{"compound": "rubidium sodium mercury fluoride RbNaHgF₆", "space_group": "P312, no. 149", "method": "r2SCAN+SOC", "V/N [Å3/atom]": 19.3}
{"compound": "lanthanum aluminum germanide La₂AlGe", "space_group": "Amm2, no. 38", "method": "HSE06", "V/N [Å3/atom]": 28.0}
{"compound": "MgVN2", "space_group": "R-3m", "method": "r2SCAN", "V/N [Å3/atom]": 9.1}
{"compound": "Bi₄Sb₂Se₃", "space_group": "P3̄m1, no. 164", "method": "r2SCAN+D4", "V/N [Å3/atom]": 30.3}
{"compound": "ZnPb3S2Se2", "space_group": "Pmm2", "method": "HSE06", "V/N [Å3/atom]": 26.4}
{"compound": "ZrTiCu intermetallic", "space_group": "I4mm, no. 107", "method": "PET-OMat-S (machine-learned potential)", "V/N [Å3/atom]": 17.4}
{"compound": "indium gallium aluminum antimonide InGa₅AlSb₇", "space_group": "R3m, no. 160", "method": "r2SCAN", "V/N [Å3/atom]": 29.8}
{"compound": "SrRhSn", "space_group": "P4/nmm", "method": "PBEsol", "V/N [Å3/atom]": 25.0}
{"compound": "ordered HgSe₀.₇₅Te₀.₂₅", "space_group": "Amm2, no. 38", "method": "r2SCAN", "V/N [Å3/atom]": 31.0}
{"compound": "ordered AlSb₀.₆₂₅As₀.₃₇₅", "space_group": "R3, no. 146", "method": "AM05", "V/N [Å3/atom]": 24.3}
{"compound": "Eu₂Pd₃ intermetallic", "space_group": "Immm, no. 71", "method": "r2SCAN", "V/N [Å3/atom]": 22.1}
{"compound": "gallium tin antimonide GaSnSb", "space_group": "P3̄m1, no. 164", "system": "-3% [11̄00] uniaxial strain", "method": "r2SCAN", "V/N [Å3/atom]": 30.8}
{"compound": "Hf2CrN3", "space_group": "Immm", "method": "HSE06", "V/N [Å3/atom]": 11.0}
{"compound": "Rb₂Zn₂AsSb", "space_group": "P6̄m2, no. 187", "method": "LDA", "V/N [Å3/atom]": 28.9}
{"compound": "scandium rubidium copper oxide Sc₃Rb₂CuO₆", "space_group": "C2/m, no. 12", "method": "SevenNet-l3i5 (machine-learned potential)", "V/N [Å3/atom]": 14.8}
{"compound": "calcium gold arsenide CaAuAs", "space_group": "P6̄m2, no. 187", "system": "+3% [11̄00] uniaxial strain", "method": "optPBE-vdW", "V/N [Å3/atom]": 23.7}